First-principles data

| Formula | Case | Method | Result |
|---|---|---|---|
| the third intermediate in the aqueous cleavage of the Si-N bond of SiF3-NHSi(CH3)3 (a cluster model of SiCN) by HF2⁻ | 3 further explicit waters, etchant at 1 mol/L, associative path; at this point: adduct | ωB97M-V/SMD//B3LYP-D4 | Si-N Wiberg bond order (bond to the leaving group) 0.45; intrinsic atomic orbital charge on the central Si 1.97 e; intrinsic atomic orbital charge on the leaving N -0.93 e; Si-O Wiberg bond order (new bond) 0.44 |
| intermediate of H3PO4-mediated Si-N bond scission in Si(NH2)3-NH2 (silicon nitride cluster model) in aqueous solution | 2 further explicit waters, etchant at 1 mol/L, associative path; at this point: adduct | ωB97M-V/SMD//B3LYP-D4 | Si-N Wiberg bond order (bond to the leaving group) 0.44; intrinsic atomic orbital charge on the central Si 1.74 e; intrinsic atomic orbital charge on the leaving N -0.76 e; Si-O Wiberg bond order (new bond) 0.63 |
| second intermediate in the aqueous cleavage of the Si-N bond of Si(NHSiH3)(OH)2-NHSiH3 (a cluster model of silicon nitride) by HF2⁻ with NH4⁺ | 3 further explicit waters, etchant at 1 mol/L, its parts already together, associative path; at this point: adduct | ωB97M-V/SMD//B3LYP-D4 | Si-N Wiberg bond order (bond to the leaving group) 0.41; intrinsic atomic orbital charge on the central Si 1.84 e; intrinsic atomic orbital charge on the leaving N -0.95 e; Si-F Wiberg bond order (new bond) 0.49 |
| the third transition state in the aqueous cleavage of the Si-N bond of SiF2-NH in the ring SiF2NH(SiH2NH) (a cluster model of silicon nitride) by water (helped by H3PO4) | 3 further explicit waters, etchant at 1 mol/L, associative path; at this point: Si-O forms | ωB97M-V/SMD//B3LYP-D4 | Si-N Wiberg bond order (bond to the leaving group) 0.75; intrinsic atomic orbital charge on the central Si 1.89 e; intrinsic atomic orbital charge on the leaving N -1.18 e; Si-O Wiberg bond order (forming bond) 0.10 |
| the second transition state in the aqueous cleavage of the Si-N bond of Si(CH3)(NH2)2-NHSiH3 (a cluster model of SiCN) by HO2⁻ (keeping its O-O bond) | 3 further explicit waters, etchant at 1 mol/L, associative path; at this point: H transfer | ωB97M-V/SMD//B3LYP-D4 | Si-N Wiberg bond order (bond to the leaving group) 0.45; intrinsic atomic orbital charge on the central Si 1.63 e; intrinsic atomic orbital charge on the leaving N -1.05 e |
| the third transition state in the aqueous cleavage of the Si-N bond of Si(OH)3-NHSi(OH)3 (a cluster model of silicon nitride) by water (helped by NH3) | 3 further explicit waters, etchant at 1 mol/L, associative path; at this point: Si-N breaks | ωB97M-V/SMD//B3LYP-D4 | Si-N Wiberg bond order (bond to the leaving group) 0.22; intrinsic atomic orbital charge on the central Si 1.89 e; intrinsic atomic orbital charge on the leaving N -1.00 e |
| the first transition state in the aqueous cleavage of the Si-N bond of Si(CH3)2(NH2)-NHSiH3 (a cluster model of SiCN) by H2F3⁻ | 3 further explicit waters, etchant at 1 mol/L, associative path; at this point: Si-F forms and H transfer | ωB97M-V/SMD//B3LYP-D4 | Si-N Wiberg bond order (bond to the leaving group) 0.83; intrinsic atomic orbital charge on the central Si 1.59 e; intrinsic atomic orbital charge on the leaving N -1.17 e; Si-F Wiberg bond order (forming bond) 0.10 |
| INT2, acid hydrolysis of the Si–N bond of cluster SiF3–NHSi(CH3)3 (models SiCN) with H3O⁺ in water | 3 further explicit waters, etchant at 1 mol/L, associative path; at this point: adduct | ωB97M-V/SMD//B3LYP-D4 | Si-N Wiberg bond order (bond to the leaving group) 0.58; intrinsic atomic orbital charge on the central Si 2.02 e; intrinsic atomic orbital charge on the leaving N -0.95 e; Si-O Wiberg bond order (new bond) 0.60 |
| first intermediate in the NH3-assisted hydrolysis of the Si-N bond of the silicon nitride cluster model Si(NH2)(OH)2-NHSiH3 in aqueous solution | 3 further explicit waters, etchant at 1 mol/L, associative path; at this point: adduct | ωB97M-V/SMD//B3LYP-D4 | Si-N Wiberg bond order (bond to the leaving group) 0.73; intrinsic atomic orbital charge on the central Si 1.78 e; intrinsic atomic orbital charge on the leaving N -1.18 e |
| third transition state in the aqueous cleavage of the Si-N bond of Si(OSiH3)2(NH2)-NHSiH3 (a cluster model of silicon oxynitride) by HF with H3PO4 | 3 further explicit waters, etchant at 1 mol/L, its parts already together, associative path; at this point: Si-F forms and H transfer | ωB97M-V/SMD//B3LYP-D4 | Si-N Wiberg bond order (bond to the leaving group) 0.47; intrinsic atomic orbital charge on the central Si 1.83 e; intrinsic atomic orbital charge on the leaving N -0.92 e; Si-F Wiberg bond order (forming bond) 0.06 |